According to GGA-PBEsol, Bi on the Pt site (site 4 of 4) in a sheet of ordered PtS0.75Se1.25 (8.33% Bi doping) (remark: doubtful) has an IP of 4.94 eV.

At the rev-vdW-DF2 level, an atomically thin sheet of hexagonal BN (2 monolayers) shows an IP of 6.02 eV.

According to r²SCAN, ordered GaP0.4Sb0.6(11-20) (R3m, #160) (4.1 Å thick film) has an IP of 5.33 eV.

At the PBEsol+U level, the (001) surface of MgTiO3 (P-1) (10.1 Å film) shows an IP of 6.84 eV.

According to HSE06, Cs2PdS2(010) (Immm, #71) (14.7 Å thick film) has an IP of 4.29 eV.

At the SOGGA level, the (010) surface of Ge2Si5C (Cm) (9.2 Å film) shows an IP of 4.65 eV.

According to r2SCAN+rVV10, an atomically thin sheet of NaTaOCl4 (C2/m, #12) (thickness 1 layer) has an IP of 8.23 eV.

At the GGA-PBEsol level, Cs5AuBr4(100) (I4/mmm, #139) (10.2 Å thick film) shows an IP of 4.54 eV.

According to r2SCAN+D3(BJ)-ATM, ordered K0.5Na0.5C(010) (Pnma, #62) (8.2 Å thick film) has an IP of 4.94 eV.

According to GGA-PBEsol, I on the Cl site in a sheet of SbSeCl (on 1 of 12 sublattice sites) (remark: doubtful) has an IP of 5.76 eV.

According to LDA, Al2NP(110) (Pmc2_1, #26) (15.1 Å thick film) has an IP of 5.40 eV.

According to r2SCAN+rVV10, BeZnTe2(010) (Pmc2_1, #26) (21.4 Å thick film) has an IP of 5.29 eV.